[r²SCAN on r²SCAN+rVV10 geometries] Al in place of Hf paired with a vacancy of O at the head-to-tail 90° domain wall on (011) in polar orthorhombic (Pca21) HfO2, a twin that exchanges b and c, by the operation (a,c,b), charge +1, defect at (0.5, 0, 0.5) and (0.25, -0.25, 0.75) of the non-polar parent's cell, 3-fold O site, one defect per 74 Å² of wall, wall moving with oxygen staying in its cation tetrahedron (remark: not checked against measurements): DW migration barrier, defect-free, same wall area = 0.064 eV